Calculated properties

When Ta3V3N10 in Amm2 is calculated with GGA-PBEsol, the orientationally averaged effective hole mass (harmonic average) is 0.372 m_0.

We ran HSE on Nb4Co3IrPb4 in P-43m (remark: doubtful) and found that its orientationally averaged effective hole mass (harmonic average) is 0.462 m_0.

We ran GGA-PBEsol on PbCu2O2 in I41/amd (remark: doubtful) and found that its orientationally averaged effective hole mass (harmonic average) is 0.941 m_0.

When BaPb2Nb2O8 in R3m is calculated with GGA-PBEsol, the orientationally averaged effective hole mass (harmonic average) is 1.095 m_0.